Simulation summary

bare tungsten(110), reaction Hf(NMe2)4 → Hf(NMe2)3* + NMe2* (Hf(NMe2)4 = tetrakis(dimethylamido)hafnium) at a full inhibitor layer of diethyl disulfide (bound by Et2S2 → 2 C2H5S*; 2.7 per nm²), less one molecule per cell,, 1.48 nm² cell by r2SCAN+rVV10 (remark: an unconfirmed saddle; the inhibitors move aside, over an unknown barrier; the reference layer relaxed to a lower form) => Bader partial charge on the reacting W atom in the transition-state structure 0.38 e, Bader partial charge on the reacting Hf atom in the transition-state structure 2.25 e, Bader partial charge on the reacting N atom in the transition-state structure -1.19 e